[r²SCAN] tetragonal YHfPd2 [P4/mmm, #123]: 450 nm reflectance = 33 %, 550 nm reflectance = 44 %, 633 nm reflectance = 56 %, 650 nm reflectance = 57 %